First-principles data

formula; symmetry; system; method; remark; result
Mn₃Pt; Pm3̄m, no. 221; ruthenium-on-manganese substitution (Ru_Mn), 4.17% Ru substitution; DFT (r2SCAN); doubtful; "electronic density of states near the Fermi level (within about 0.4 eV) 0.945 states/eV per atom; spin polarisation in the vicinity of the Fermi level 13.06 %; largest atomic spin magnetic moment 3.488 Bohr magnetons"
La₂Pd₂Cu; Immm, no. 71; neutral copper vacancy (V_Cu), 40-atom supercell; r2SCAN+SOC; -; electronic density of states near the Fermi level (within about 0.4 eV) 0.732 states/eV per atom